When the reaction O-SiCl3* + N2H4 → O-SiCl2(NHNH2)* + HCl (co-reactant's ligand exchange; following O-H* + SiCl4 → O-SiCl3* + HCl; the grafted Si is bonded to one O of the surface) on OH-terminated α-cristobalite SiO₂(101) with 4.9 OH nm⁻² as single silanols (cell area 1.63 nm²) is calculated with HSE06-D3(BJ)//r2SCAN+rVV10 with a ωB97M-V cluster correction (remark: r2SCAN+rVV10 missed its lab check on barriers; a lower path may exist), the energy barrier relative to the adsorbed reactants is 0.95 eV, the transition-state energy relative to the separated reactants is -0.04 eV, the reverse barrier from the adsorbed products is 0.30 eV and the largest energy rise from any state to any later state along the reaction coordinate, including product desorption is 1.03 eV.